First-principles data

Ge4Te3Se [R-3m] by rVV10 -> shear modulus (Hill average) 17.24 GPa, Young's modulus (Hill average) 42.76 GPa, elastic constant C11 82.49 GPa, elastic constant C12 21.65 GPa, elastic constant C13 15.01 GPa, elastic constant C33 24.06 GPa